DFT results

According to r2SCAN, PtRh5Ti2 (#55) has an interband ε2 (3 eV) of 29 and an interband ε2 (5 eV) of 6.3.
At the r2SCAN level, AlNaSi (#129) shows an interband ε2 (3 eV) of 40 and an interband ε2 (5 eV) of 8.9.